MgRhAgGa (F-43m); hybrid DFT (HSE06) (remark: without LO-TO splitting); top zone-centre optical mode 276 cm^-1
ordered In0.25Ga0.75As0.75Sb0.25 (Pm); DFT (LDA) (remark: doubtful: it includes the strain energy of another functional's geometry); ΔE_f -0.19 eV per atom
HfNb2MoO6 (R3), on the lattice of HfV2MoO6; DFT (r2SCAN); mean distance to the closest neighbouring atom 2.032 Å; mean distance d_avg of the 6 nearest atoms from the Nb site 2.095 Å
In5P2Bi3 (I-4m2); HISS; cell volume per atom 32.0 Å^3/atom
1T-SiTe2, +1.2% biaxial strain in the (0001) plane; hybrid DFT (HSE06); D(E) averaged from about 0.2 eV below to about 0.2 eV above E_F 0.321 states/eV per atom; average band velocity magnitude at E_F 4.915 10⁵ m/s
Ta2TiSi2C5 (P3m1); PET-OMAD-S (machine-learned potential); cell volume per atom 12.3 Å^3/atom
Ni2VPO7 (Cm); DFT (r2SCAN) (remark: without LO-TO splitting); top zone-centre optical mode 1082 cm^-1
Bi2Te3-type In2Te3 (R-3m), -1.2% uniaxial strain along [0001]; DFT (r2SCAN); D(E) averaged from about 0.2 eV below to about 0.2 eV above E_F 0.223 states/eV per atom
ordered Cd0.8Hg0.2S (I-4m2); DFT-PBEsol; hole conductivity effective mass (directional harmonic mean) 0.216 m₀; Voigt–Reuss–Hill shear modulus 17.27 GPa; VRH Young's modulus 47.37 GPa; elastic tensor component C11 90.60 GPa; elastic tensor component C12 38.61 GPa
In5P2AsSb2 (I-4m2); PET-MAD-S 1.6 (machine-learned potential); cell volume per atom 29.7 Å^3/atom
Pb2Zn3S2Se3 (R3m); DFT (r2SCAN); calculated minimum direct band gap 1.083 eV
RhCu2Al3 (P4/mmm); PET-OMat-S (machine-learned potential); cell volume per atom 13.4 Å^3/atom
BeZnGe2As4 (I-4), +1% uniaxial strain along [110]; hybrid DFT (HSE06); calculated minimum direct band gap 1.523 eV; strain energy 0.828 meV per atom; uniaxial stress σ (positive in tension) 1.245 GPa
LaAlSeS (Pm); hybrid DFT (HSE06) (remark: without LO-TO splitting); top zone-centre optical mode 331 cm^-1
SnGe8C3 (Pmm2); DFT-PBEsol; ΔE_f 0.73 eV per atom
CaMgSe2 (P4/mmm), -1.5% biaxial strain in the (100) plane, other dimensions held; DFT (r2SCAN); strain energy 4.978 meV per atom; mean biaxial stress (tension positive) -2.263 GPa
HfV2N (P4/nmm); WC (remark: doubtful: it includes the strain energy of another functional's geometry); ΔE_f -1.09 eV per atom
Pd2AgAu (P2/m); DFT (LDA); D(E) averaged from about 0.4 eV below to about 0.4 eV above E_F 0.699 states/eV per atom
Fr2ZnF5 (P4/mmm), +1% uniaxial strain along [110]; hybrid DFT (HSE06); lowest ω_opt(Γ) (< 0 if imaginary) 39.16 cm^-1
VFe4AlPb2 (R-3m); PET-OMat-S (machine-learned potential); ΔE_f 0.37 eV per atom
K2NaInI4 (P2/m), +0.75% uniaxial strain along [010]; HISS+SOC; calculated electronic band gap 3.55 eV
Ca2Zn2OSe2F2 (I4/mmm); hybrid DFT (HSE06); calculated electronic band gap 3.70 eV
TiAuGa (F-43m), -2.4% biaxial strain in the (001) plane; DFT-PBEsol; strain energy 9.135 meV per atom; mean biaxial stress (tension positive) -3.300 GPa
RbSrRhF6 (P312); PET-MAD-S 1.6 (machine-learned potential) (remark: without LO-TO splitting); top zone-centre optical mode 513 cm^-1
Li2CdPbO4 (I-42m); DFT-PBEsol; bulk modulus B 59 GPa
Cs3LaSc2S6 (Cm); DFT-PBEsol; lowest ω_opt(Γ) (< 0 if imaginary) 56.69 cm^-1; ε_∞ (isotropic average) 5.715; n_avg (long-wavelength limit, mean over directions) 2.391
HfIrCoAl (F-43m); DFT (LDA) (remark: doubtful: the smearing may have much effect on the result); net magnetic moment μ 0.13 μB/atom
TeO3 (Pnna); DFT-PBEsol (remark: without LO-TO splitting); top zone-centre optical mode 799 cm^-1
PdZnAgCu (P4mm); hybrid DFT (HSE06) (remark: doubtful: it relaxed to a cell whose proportions differ from the given one's by over 8%; without LO-TO splitting); top zone-centre optical mode 196 cm^-1
Sc2MgO4 (R3m); SevenNet-l3i5 (machine-learned potential); cell volume per atom 12.5 Å^3/atom
HgGa4P4S (R3m); DFT (r2SCAN) (remark: doubtful); c-axis phonon thermal conductivity κ_ph at T = 300 K 2.328 W/m·K
CaWO4 (I41/amd); DFT (r2SCAN); bulk modulus B 81 GPa; vs observed: CaWO4 (I41/a): bulk modulus 78 GPa